Simulation summary

- WB4 (tungsten tetraboride) (Immm, no. 71): r²SCAN calculated band gap 0.00 eV
- lithium mercury oxide Li2HgO2 (R-3m, no. 166): HSE calculated band gap 3.32 eV
- Ti2SiO6 (P-1): r²SCAN calculated band gap 3.06 eV
- CdMn3S4 (P-43m): HSE calculated band gap 3.18 eV